Calculated properties

| compound | case | method | remark | result |
|---|---|---|---|---|
| ZnO(101̄0) (wurtzite), fluorinated, 11.9 F per square nanometre | F atom (in F5Mo; bonded to Mo, and to Zn of the surface; F-Mo 1.98 Å, F-surface Zn 2.13 Å) of reacted MoF6 (split into F5MoO (with O from the slab, on Zn) and F (on Zn)), coverage 0.75 per nm² | HSE06 ΔSCF on r2SCAN+rVV10 geometries | its lab check passed, but had no case like this; the surface is metastable, as it has a lower form; other products may be lower | binding energy Eb of the fluorine 1s level with respect to the vacuum level of the surface without adsorbates (calibrated to one measured line) 692.05 eV |
| fluorinated monoclinic HfO₂(1̄11) with a surface F density of 18.3 × 10¹⁴ cm⁻² | surface F atom (bonded to Hf; 0.5 Å below the adsorbate-free surface's top heavy atom; one of 2 alike) beside reacted SF4 (split into F3S (with no bond to the surface) and F (on Hf)), coverage 0.76 per nm² | r2SCAN ΔSCF on r2SCAN+rVV10 geometries | its lab check passed, but had no case like this; the surface is metastable, as it has a lower form; other products may be lower | binding energy Eb of the fluorine 1s level with respect to the vacuum level of the surface without adsorbates (calibrated to one measured line) 691.24 eV |
| clean C54-TiSi₂(001) | F atom (bonded to C) of intact adsorbed CF, coverage 0.64 per nm² | r2SCAN ΔSCF on r2SCAN+rVV10 geometries | its lab check passed, but had no case like this; the thin slab distorts; the surface is metastable, as it has a lower form; at best metastable, as a reacted form is lower | F 1s binding energy (referenced to the Fermi level, calibrated to one measured line) 685.48 eV |
| pristine cobalt (0001) substrate | F atom (bonded to C; one of 3 alike) of intact adsorbed CF3COOH, coverage 1.19 per nm² | r2SCAN ΔSCF on r2SCAN+rVV10 geometries | its lab check passed, but had no case like this | F 1s binding energy (referenced to the Fermi level, calibrated to one measured line) 687.51 eV |
| bare θ-TaN(0001), ending in Ta | F atom (bonded to 3 Ta of the surface; one of 2 alike) of reacted MoF6 (split into F4Mo (on Ta) and 2 × F (on Ta)), coverage 1.12 per nm² | r2SCAN ΔSCF on r2SCAN+rVV10 geometries | its lab check passed, but had no case like this; the surface is metastable, as it has a lower form; other products may be lower | F 1s binding energy (referenced to the Fermi level, calibrated to one measured line) 685.79 eV |
| non-crystalline InGaZnO₄ carrying 6.9 OH per nm² of surface | F atom (in F4Mo; bonded to Mo; accepting an H bond from O; one of 2 alike) of the adsorbed product of the step O-H* + O-MoF5* → (O)2MoF4* + HF (earlier: MoF6 binds at O-H and loses F as HF), coverage 0.86 per nm² | HSE06 ΔSCF on r2SCAN+rVV10 geometries | its lab check passed, but had no case like this; one small patch, and a learned potential made the glass; the surface is metastable, as it has a lower form; the product may have lower forms; less sure, as electrons probably drifted into a level that the hole pulls down | binding energy Eb of the fluorine 1s level with respect to the vacuum level of the surface without adsorbates (calibrated to one measured line) 689.41 eV |
| bare (110) face of GaAs | F atom (in F5W; bonded to W; F-W 1.87 Å) of the adsorbed product of the step WF6 → WF5* + F*, coverage 0.74 per nm² | HSE06 ΔSCF on r2SCAN+rVV10 geometries | its lab check passed, but had no case like this; the product may have lower forms; less sure, as electrons probably drifted into a level that the hole pulls down | binding energy Eb of the fluorine 1s level with respect to the vacuum level of the surface without adsorbates (calibrated to one measured line) 689.50 eV |
| clean β-Si₃N₄(0001) surface | F atom (in CHF; bonded to C) of reacted CHF3 (split into CHF (on N) and 2 × F (on Si)), coverage 0.67 per nm² | HSE06 ΔSCF on r2SCAN+rVV10 geometries | its lab check passed, but had no case like this; the surface is metastable, as it has a lower form; other products may be lower; less sure, as electrons probably drifted into a level that the hole pulls down | binding energy Eb of the fluorine 1s level with respect to the vacuum level of the surface without adsorbates (calibrated to one measured line) 693.90 eV |